Q: What does DFT-r2SCAN give for Sc3Se3S(101) surface (Cm, monoclinic)?
A: The surface formation energy is 0.57 J/m^2.

Q: What does r²SCAN+rVV10 give for V2TiO4(201) surface (Cmmm, orthorhombic)?
A: The surface formation energy is 1.29 J/m^2.

Task: estimate the DFT-r2SCAN result for Bi2Pd3S2(110) surface (I2_13, cubic).
Answer: surface formation energy 0.59 J/m^2

Task: estimate the r²SCAN+rVV10 result for AgNa2P(001) surface (Cmcm, orthorhombic).
Answer: surface formation energy 0.71 J/m^2

Q: What does DFT-r2SCAN give for the (11-20) surface of wurtzite CdO (P63mc)?
A: The surface formation energy is 0.96 J/m^2.
In the lab, CdO (Fm-3m) shows a mean surface energy of 0.5 J/m² (rough surface enthalpy from heat of dissolution of powder, heat of solution calorimetry).

Q: What does r²SCAN+rVV10 give for HfTlTe2(0001) surface (R-3m, rhombohedral)?
A: The surface formation energy is 0.12 J/m^2.

Task: estimate the DFT-r2SCAN result for Al2Pd5Y(116) surface (I4/mmm, tetragonal).
Answer: surface formation energy 1.65 J/m^2

Task: estimate the DFT-r2SCAN result for HfTe4(210) surface (P4/mcc, tetragonal).
Answer: surface formation energy 0.24 J/m^2